First-principles data

crystal, space group, case, method, MFA antiferromagnetic ordering temperature T_N from disordered magnetic moments [K]
RaFe2AsP, I4mm, transition: Néel, "PBE disordered spins, mean field", 532